1. Ta(NH$_{3}$)* on the N-terminated ε-TaN(10$\bar{1}$1) surface: RPBE//rev-vdW-DF2 (remark: the same calculation in rev-vdW-DF2 missed its lab check) formation energy relative to Ta(s) and NH$_{3}$(g) 0.40 eV
2. interstitial N$_{2}$ molecule in amorphous In-Ga-Zn oxide (In:Ga:Zn = 2:2:1), cavity-adjacent position occupied in the 0 charge state by molecular N$_{2}$, with a 2.25 Å Zn–N bond and the second N uncoordinated by metal, ε$_{F}$ at the CBM, chemical potential taken from N$_{2}$ gas: HISS (remark: a learned potential made the glass; not checked against measurements; without dispersion; one site in one model; includes a lasting rearrangement of the glass) formation energy in charge state 0 1.09 eV
3. CH2N adsorbed on Si-terminated hexagonal MoSi2(10-11): optB88-vdW//rev-vdW-DF2 (remark: the same calculation in rev-vdW-DF2 missed its lab check) energy of formation from CH$_{4}$(g), NH$_{3}$(g) and H$_{2}$(g) 0.78 eV
4. V_O near the interfaces of a Hf$_{0.5}$Zr$_{0.5}$O$_{2}$/SiO$_{2}$ bilayer on Si(001), 4.7 Å into the amorphous Hf0.5Zr0.5O2 from interface 3, the second interface of SiO2 with Hf0.5Zr0.5O2, at a site bonded to 2 Hf + 1 Zr, Fermi level at the VBM of Si, against O2 molecules: r²SCAN (remark: one site in one model; includes a wider rearrangement of the stack; not converged with the cell's size; a lower structure may be missing; not checked against measurements) defect formation energy in charge state +2 5.20 eV
5. surface-bound CHCHCH on silicon-terminated CoSi$_{2}$(111): RPBE//rev-vdW-DF2 (remark: the same calculation in rev-vdW-DF2 missed its lab check) formation energy relative to CH$_{4}$(g) and H$_{2}$(g) 4.14 eV
6. substitutional N at the O site in a-InGaZnO with In:Ga:Zn = 1:4:1, at an O site with original Ga–O bond lengths of 1.88, 1.89 and 2.00 Å, E$_{F}$ at the CBM, referenced to ½N$_{2}$ and ½O$_{2}$: r²SCAN (remark: a learned potential made the glass; not checked against measurements, and a related check on crystals missed; one site in one model; may include the glass's own relaxation; includes a lasting rearrangement of the glass) formation energy in charge state +1 6.12 eV
7. an O vacancy near the interface of Al2O3 on 4H-SiC(0001), 4.3 Å into the amorphous Al2O3 from interface 2, the C face, (000-1), of 4H-SiC against Al2O3, at a site bonded to 3 Al, Fermi level at the VBM of 4H-SiC, against O2 molecules: HISS (remark: one site in one model; not converged with the cell's size; a lower structure may be missing; not checked against measurements) defect formation energy in charge state +2 2.14 eV
8. substitutional Cl at the O site in a-InGaZnO with In:Ga:Zn = 4:2:3, fourfold-coordinated O site, originally 1.82 Å from Ga, 1.97 and 2.02 Å from two Zn, 2.26 Å from In, Fermi level at the bottom of the conduction band, ½Cl$_{2}$ and ½O$_{2}$ as references: r²SCAN (remark: a learned potential made the glass; not checked against measurements; one site in one model; in a larger cell the conduction band may take its electrons; includes a lasting rearrangement of the glass) formation energy in charge state -1 3.48 eV
9. CH3CH(CH3)NCCH3 adsorbed on Al/Ni-terminated NiAl(110): r²SCAN+rVV10//rev-vdW-DF2 (remark: the same calculation in rev-vdW-DF2 missed its lab check) energy of formation from CH$_{4}$(g), NH$_{3}$(g) and H$_{2}$(g) 4.12 eV
10. nitrogen substituting for oxygen in amorphous indium zinc oxide with In:Zn = 2:1, site-averaged, E$_{F}$ at the CBM, relative to ½N$_{2}$ and ½O$_{2}$: r²SCAN (remark: a learned potential made the glass; not checked against measurements, and a related check on crystals missed; a single hole may be bound too weakly) formation energy in charge state 0 4.67 eV
11. atomic H adsorbed on Rh(111) precovered with 9.9 Si per nm², 1.01 nm² cell: RPBE//rev-vdW-DF2 (remark: the same calculation in rev-vdW-DF2 missed its lab check on clean surfaces) formation energy referenced to gas-phase H$_{2}$ -0.39 eV, ΔE$_{ads}$ relative to the clean surface (positive = weaker adsorption) -0.02 eV
12. cyclo[CCCCHCHCH] adsorbed on Al-terminated Al3Ti(110): RPBE//rev-vdW-DF2 (remark: the same calculation in rev-vdW-DF2 missed its lab check) formation energy relative to CH$_{4}$(g) and H$_{2}$(g) 9.15 eV